Simulation summary

According to PBE+U, TaNiLiO4 [C2] has a largest atomic spin magnetic moment of 1.820 μB.

At the PW91 level, AlAg2Co [P3m1] (remark: doubtful) shows a largest atomic spin magnetic moment of 1.118 μB.